Computed values

Calculations on the reaction Si-CH3 + H2O → Si-OH + CH4 of one molecule with one Si-CH3 bond in organosilicate glass (SiCOH) in porous form (methyl:Si = 2:3, cell formula Si₂₇C₁₈O₄₅H₅₄) (at one 1.84 Å bond picked for a low product, with the attacked Si bonded to 3 O and 1 C, and the leaving C to 3 H and 1 Si at angles of 110°, 111° and 111° to the bond, with the molecule beside it, before it reacts) with r²SCAN+rVV10 (remark: the glass is a bond-switching model) yield a Bader charge of the attacked Si of 3.15 e, a Bader charge of the leaving C of -0.78 e, a Bader charge of the molecule's O of -1.24 e and a Bader charge of the transferred H of 0.60 e.
With r²SCAN+rVV10, we obtain for the reaction Si-N + H2S → Si-SH + H-N of one molecule with one Si-N bond in amorphous Si₃₆N₂₂C₂₈H₅₄ (SiCN:H, [H] = 39 at.%) (at one 1.73 Å bond picked as typical, with the attacked Si bonded to 2 N and 2 C, and the leaving N to 1 H and 2 Si at angles of 121° and 123° to the bond, at the transition state) (remark: the glass is a bond-switching model; the attacked bond doesn't fully break) a Bader charge of the attacked Si of 2.84 e, a Bader charge of the leaving N of -1.76 e, a Bader charge of the molecule's S of -0.53 e and a Bader charge of the transferred H of 0.48 e.
With r²SCAN+rVV10, we obtain for the reaction Si-O + HF → Si-F + H-O of one molecule with one Si-O bond in amorphous SiO2 of low density (at one 1.62 Å bond picked for a low transition state, with the attacked Si bonded to 4 O, and the leaving O to 2 Si at an angle of 129° to the bond, in the product) (remark: the glass is a bond-switching model; the attacked bond doesn't fully break) a Bader charge of the attacked Si of 3.28 e, a Bader charge of the leaving O of -1.50 e, a Bader charge of the molecule's F of -0.84 e and a Bader charge of the transferred H of 0.68 e.
Calculations on the reaction Si-Si + NH3 → Si-NH2 + H-Si of one molecule with one Si-Si bond in hydrogenated amorphous silicon carbide (a-SiC:H, 42 at.% H, Si₄₀C₄₄H₆₀ cell) (at one 2.39 Å bond picked for a low transition state, with the attacked Si bonded to 2 C and 2 Si, and the leaving Si to 1 H, 2 C and 1 Si at angles of 98°, 116° and 116° to the bond, at the transition state) with r²SCAN+rVV10 (remark: the glass is a bond-switching model) yield a Bader charge of the attacked Si of 1.86 e, a Bader charge of the leaving Si of 1.57 e, a Bader charge of the molecule's N of -1.49 e and a Bader charge of the transferred H of 0.44 e.